Calculated properties

[r2SCAN meta-GGA] PbCd(CO3)2 (R-3): mh* (ab plane) = 2.7 m0, hole effective mass along the c axis = 2.2 m0
[r2SCAN meta-GGA] ErMnGe (erbium manganese germanide) (Pnma): single-crystal elastic constant C11 = 174 GPa, single-crystal elastic constant C12 = 55.1 GPa, single-crystal elastic constant C13 = 43.3 GPa, single-crystal elastic constant C22 = 161 GPa, single-crystal elastic constant C23 = 60.4 GPa, single-crystal elastic constant C33 = 127 GPa
[r²SCAN+rVV10] InSn4As5 (indium tin arsenide) (R3m): per-atom electron population of the occupied As(4s) states = 1.6, centre of gravity of the occupied As 4s states with respect to the top of the valence band = -10.84 eV, per-atom electron population of the occupied As(4p) states = 3.6, centre of gravity of the occupied As 4p states with respect to the top of the valence band = -2.92 eV
[r²SCAN+rVV10] Y2ScTe4 (C2/m): single-crystal elastic constant C11 = 81.2 GPa, single-crystal elastic constant C12 = 25.8 GPa, single-crystal elastic constant C13 = 32.4 GPa, single-crystal elastic constant C22 = 74.5 GPa, single-crystal elastic constant C23 = 28.2 GPa, single-crystal elastic constant C33 = 74.6 GPa